Calculated properties

With PET-MAD (a learned potential), we obtain for O/Ni(1 ML)/V(110) (ε = -4%) an O chemisorption energy at 1/4 ML of -3.20 eV, a ΔE$_{ads}$(O, 1/4 → 1/2 ML) of -2.07 eV, an oxygen adsorption energy for the coverage step from 1/2 to 1 ML of -1.10 eV and an out-of-plane O vibration frequency at 1/4 monolayer of 268 cm⁻¹. Calculations on a-Zr$_{0.50}$Si$_{0.50}$/Si interface model 1 with As_Si in plane 4 (site 1, 4 Si in the first shell) with r2SCAN yield a volume change on adding the dopant of 1.81 Å^3, a residual energy after dopant removal of -0.00036 eV and a magnitude of the irreversible volume change left after dopant removal of 0.20 Å^3. Calculations on O on Re(0001) exposed to 100 L O$_2$ at 350 K with BEEF-vdW (VASP) yield an E$_{ads}$ of the last O atoms of -2.98 eV and an average O adsorption energy of -3.17 eV. With PET-MAD (a learned potential), we obtain for Al migration along the Si⁰–Si²⁺–O path at the Si(110)/SiO$_2$ interface (model A, entry 66, Si–Si distance 2.34 Å, Si–O–Si angle 151°) a formation energy with respect to the atom in crystalline silicon of 1.51 eV and an energy barrier for the hop of 0.92 eV. Calculations on the C hop NH (O site) → Si⁴⁺ → NH (O site) at SiO$_2$/Si(001) (model A, around site 4, Si-O-Si = 126° and 162°, ε = -1.0%) with PET-MAD (a learned potential) yield a reaction energy ΔE for the diffusion step of -0.458 eV and an energy barrier for the hop of 3.87 eV. Calculations on oxygen on a monolayer of Fe on Ni(111) with the mean of r2SCAN and BEEF-vdW yield an O chemisorption energy at 1/4 ML of -3.15 eV, a ΔE$_{ads}$(O, 1/4 → 1/2 ML) of -2.03 eV, an oxygen adsorption energy for the coverage step from 1/2 to 1 ML of -1.20 eV, an out-of-plane O vibration frequency at 1/4 monolayer of 532 cm⁻¹ and an E(swapped) − E(unswapped) for the top two layers under oxygen of 0.25 eV atom⁻¹. Calculations on wide model 9 of the a-Ti$_{0.50}$(Si,Ge)0.50/Si$_{0.5}$Ge$_{0.5}$ interface with Ga_Ge in plane 2 (site 5, first shell of 3 Ge and 1 Si) with r2SCAN (VASP, relaxed) yield a bulk-to-site segregation energy of -0.423 eV, a ΔΦ$_{Bn}$ of 0.107 eV and a volume change on adding the dopant of -1.35 Å^3. With r2SCAN, we obtain for selenium replacing silicon at site 1 (surrounded by 1 Mo and 4 Si) in atomic plane 1 of sample 1 of an amorphous Mo$_{0.33}$Si$_{0.67}$ contact on silicon a volume change on adding the dopant of 6.20 Å^3, a residual energy after dopant removal of 0.0017 eV and a magnitude of the irreversible volume change left after dopant removal of 0.31 Å^3. With r2SCAN (VASP, on a learned potential's structure), we obtain for the boron jump along Si(II)–Si(II)–CH$_2$, with CH$_2$ in place of oxygen, at the interface between Si(110) and SiO$_2$ at a strain of -1.2% (model A, entry 42, Si–Si bond length 2.34 Å, Si–O–Si bond angle 145°) a reaction energy ΔE for the diffusion step of 0.0785 eV and an energy barrier for the hop of 0.32 eV. Calculations on P for Si in plane 1 (site 3, with 2 Ti, 1 Ge and 2 Si as neighbours) at a contact of amorphous Ti0.62(Si,Ge)0.38 on Si0.5Ge0.5, sample 1 with a tunnelling model on HSE06 with spin–orbit coupling yield a log₁₀[ρ$_c$/(Ω cm²)] of -8.97. Calculations on the (10-14) ruthenium grain boundary with LDA (CP2K, on a learned potential's structure) yield a specific GB resistivity γ of 0.6066 fΩ m². Calculations on arsenic replacing silicon at site 1 (surrounded by 1 Co and 3 Si) in atomic plane 1 of sample 2 of an amorphous Co$_{0.50}$Si$_{0.50}$ contact on silicon with r2SCAN (VASP, relaxed, force limit: 0.01) yield a bulk-to-site segregation energy of -0.858 eV, a ΔΦ$_{Bn}$ of -0.187 eV and a volume change on adding the dopant of 5.39 Å^3. Calculations on B for Si in plane 2 (site 1, with 1 Ge and 3 Si as neighbours) at a contact of amorphous Ti0.50(Si,Ge)0.50 on Si0.5Ge0.5, sample 13 with HSE06 with spin–orbit coupling yield a bulk-to-site segregation energy of -0.426 eV and a ΔΦ$_{Bn}$ of 0.164 eV. Calculations on a Σ5(210) grain boundary in Rh with C in hole 1 with r2SCAN yield a segregation energy per point defect of -0.327 eV, a GB energy of 1.15 J/m2 and a volume expansion per unit boundary area of 0.545 Å. With r2SCAN, we obtain for a Σ9(221) boundary in iridium with one hydrogen atom in each of interstices 1 and 3 a segregation energy per point defect of -0.572 eV and a volume expansion per unit boundary area of 0.472 Å. With r2SCAN (our DFT code, free layers: 2, layers: 4), we obtain for oxygen on Y(0001) at -4.5% strain an O chemisorption energy at 1/4 ML of -6.35 eV, a work-function change Δφ at 1/4 monolayer of 0.20 eV and an out-of-plane O vibration frequency at 1/4 monolayer of 280 cm⁻¹. With PET-MAD (a learned potential), we obtain for Si hopping along Si²⁺-O-Si⁴⁺ at a Si(111)/SiO2 interface, model A (across 5: Si-O-Si 130°) at +5.0% strain a formation energy with respect to the atom in crystalline silicon of 2.47 eV and a reaction energy ΔE for the diffusion step of 0.531 eV. Calculations on the Σ13(134) Mo grain boundary with a vacant tight Mo site, co-doped with O in interstitial position 3 and C on the open Mo site with r2SCAN (VASP, on a learned potential's structure, coarse mesh) yield a segregation energy per point defect of -1.16 eV and a GB energy of 1.72 J/m2. With kinetic Monte Carlo on the mean of r2SCAN and BEEF-vdW, we obtain for oxygen on a monolayer of Mo on W(110), after 3 L of O2 at 300 K a θ$_O$ of 0.35 ML. With PET-OMATPES (a learned potential), we obtain for a Σ = 5 (310) boundary in cobalt containing phosphorus in interstitial void 1 a segregation energy per point defect of -1.67 eV, a GB energy of 0.0771 J/m2 and a volume expansion per unit boundary area of 0.595 Å. Calculations on a Σ11(332) grain boundary in Ir with Cl for its roomy atom and Cl for its tight atom with r2SCAN yield a segregation energy per point defect of -2.71 eV, a volume expansion per unit boundary area of 1.34 Å and a specific GB resistivity γ of 0.7913 fΩ m². Calculations on the Si⁰ → Si³⁺ → O diffusion pathway of B at the Si(110)/SiO$_2$ interface (model E, entry 2, Si–Si = 2.30 Å, Si–O–Si = 121°, charge state +1) with HSE06 (CP2K, on a learned potential's structure) yield a reaction energy ΔE for the diffusion step of 0.326 eV and an energy barrier for the hop of 1.70 eV. Calculations on the P-doped Rh Σ27(115) grain boundary (interstitial site 1) with r2SCAN yield a segregation energy per point defect of -1.77 eV, a GB energy of -0.0955 J/m2 and a volume expansion per unit boundary area of 0.677 Å. With r2SCAN, we obtain for a (10-15) grain boundary in Ru with O in hole 1 a segregation energy per point defect of -2.30 eV, a GB energy of 0.786 J/m2, a volume expansion per unit boundary area of 0.441 Å and a specific GB resistivity γ of 0.846 fΩ m².